DFT results

Y$_{2}$Ag in Cmcm
functional: r2SCAN
electron occupation of the 4d subshell per yttrium atom: 2.1
centre of gravity of the occupied Y 4d states with respect to the Fermi energy: -1.20 eV
electron occupation of the 4d subshell per silver atom: 9.7
centre of gravity of the occupied Ag 4d states with respect to the Fermi energy: -5.14 eV

La$_{6}$Cu$_{2}$Ag in Immm
functional: r2SCAN
electron occupation of the 4d subshell per silver atom: 9.7
centre of gravity of the occupied Ag 4d states with respect to the Fermi energy: -5.06 eV

La$_{2}$Pt$_{9}$Ga in Cmmm
functional: r2SCAN
electron occupation of the 4s subshell per gallium atom: 1.2
centre of gravity of the occupied Ga 4s states with respect to the Fermi energy: -7.44 eV
electron occupation of the 4p subshell per gallium atom: 2.2
centre of gravity of the occupied Ga 4p states with respect to the Fermi energy: -4.16 eV

ZrZn2Ge in I4/mmm
functional: r2SCAN
electron occupation of the 4d subshell per zirconium atom: 3.7
centre of gravity of the occupied Zr 4d states with respect to the Fermi energy: -1.90 eV
electron occupation of the 3d subshell per zinc atom: 9.9
centre of gravity of the occupied Zn 3d states with respect to the Fermi energy: -7.43 eV
electron occupation of the 4s subshell per germanium atom: 1.4
centre of gravity of the occupied Ge 4s states with respect to the Fermi energy: -8.41 eV

CaNiCu in Cm
functional: r2SCAN
electron occupation of the 3d subshell per nickel atom: 9.1
centre of gravity of the occupied Ni 3d states with respect to the Fermi energy: -1.45 eV
electron occupation of the 3d subshell per copper atom: 9.8
centre of gravity of the occupied Cu 3d states with respect to the Fermi energy: -3.18 eV

Tl$_{4}$AlF$_{7}$ in C2/m
functional: r2SCAN+rVV10
electron occupation of the 6s subshell per thallium atom: 1.7
occupied Tl 6s band centre relative to the VBM: -2.43 eV
electron occupation of the 6p subshell per thallium atom: 0.6
occupied Tl 6p band centre relative to the VBM: -2.96 eV
electron occupation of the 3p subshell per aluminum atom: 0.6
occupied Al 3p band centre relative to the VBM: -5.15 eV

ullmannite-type PdSbS in P2$_{1}$3
functional: r2SCAN
electron occupation of the 4d subshell per palladium atom: 9.1
centre of gravity of the occupied Pd 4d states with respect to the Fermi energy: -3.58 eV
electron occupation of the 5s subshell per antimony atom: 1.7
centre of gravity of the occupied Sb 5s states with respect to the Fermi energy: -9.32 eV
electron occupation of the 5p subshell per antimony atom: 2.8
centre of gravity of the occupied Sb 5p states with respect to the Fermi energy: -3.93 eV

LaPt$_{2}$CuZn in I-4m2
functional: r2SCAN
electron occupation of the 5d subshell per lanthanum atom: 2.1
centre of gravity of the occupied La 5d states with respect to the Fermi energy: -3.13 eV
electron occupation of the 4f subshell per lanthanum atom: 0.2
centre of gravity of the occupied La 4f states with respect to the Fermi energy: -2.52 eV
electron occupation of the 5d subshell per platinum atom: 9.1
centre of gravity of the occupied Pt 5d states with respect to the Fermi energy: -3.40 eV

BaCa$_{3}$S$_{4}$ in P6$_{3}$/mmc
functional: r2SCAN+rVV10
electron occupation of the 5p subshell per barium atom: 6.0
occupied Ba 5p band centre relative to the VBM: -11.99 eV
electron occupation of the 3p subshell per sulfur atom: 5.4
occupied S 3p band centre relative to the VBM: -1.40 eV

Y$_{2}$Ni$_{4}$GeAs$_{3}$ in P-4m2
functional: r2SCAN
electron occupation of the 4d subshell per yttrium atom: 2.2
centre of gravity of the occupied Y 4d states with respect to the Fermi energy: -3.14 eV
electron occupation of the 3d subshell per nickel atom: 8.9
centre of gravity of the occupied Ni 3d states with respect to the Fermi energy: -2.23 eV
electron occupation of the 4s subshell per germanium atom: 1.5
centre of gravity of the occupied Ge 4s states with respect to the Fermi energy: -9.10 eV

Cu$_{2}$ZrTe$_{2}$S in C2/m
functional: r2SCAN
electron occupation of the 5p subshell per tellurium atom: 4.5
occupied Te 5p band centre relative to the VBM: -3.31 eV
electron occupation of the 3p subshell per sulfur atom: 4.7
occupied S 3p band centre relative to the VBM: -4.37 eV

La₃MnAlSe₇ in P6₃, hexagonal
functional: r2SCAN+rVV10
electron occupation of the 5d subshell per lanthanum atom: 1.8
electron occupation of the 4f subshell per lanthanum atom: 0.2
occupied La 4f band centre relative to the VBM: -1.53 eV
electron occupation of the 3d subshell per manganese atom: 5.3
occupied Mn 3d band centre relative to the VBM: -2.79 eV
electron occupation of the 3p subshell per aluminum atom: 1.7